DFT results

We ran r2SCAN on Li2CdGeO4 (Pmn21) and found that its density is 4.70 g/cm³, its energy above competing phases is -23 meV/atom and its cohesive energy is 4.37 eV/atom.